Computed values

am-InGaZnO<sub>4</sub>, O atom (bonded to 2 In and 1 Zn; to 2 In, 1 Ga and 1 Zn without the defect; 3.70 Å from the defect) at interstitial H (charge +1; as a hydroxyl; nearest metals Ga at 2.6 Å, In at 2.6 Å, Zn at 2.6 Å, Zn at 2.9 Å and Ga at 3.2 Å) by DFT (r2SCAN) (remark: such values missed their lab check; a learned potential made the glass; includes a lasting rearrangement of the glass) → ¹⁷O quadrupole coupling C_Q (eQV_zz/h) 3.24 MHz, η (EFG) 0.65